Computed values

At the PBEsol level, the solute W on the (111) surface of Rh [Fm-3m] (unreconstructed, with the B step (close-packed, with a triangular microfacet), on the vicinal (332) surface with terraces 12.3 Å wide, one W per 8.0 Å of step, with W as an adatom on the terrace, in an fcc hollow) shows a z − z(unrelaxed terrace) of 1.65 angstrom and a nearest W–Rh separation of 2.29 angstrom.

According to PBEsol, bismuth as a solute on the (110) face of Mo [Im-3m] (unreconstructed vicinal (5 4 -1) surface, steps along [1-11], terrace width 11.5 Å, one Bi per 8.1 Å of step length, Bi adatom at a terrace site) has a z − z(unrelaxed terrace) of 2.16 angstrom and a nearest Bi–Mo separation of 2.77 angstrom.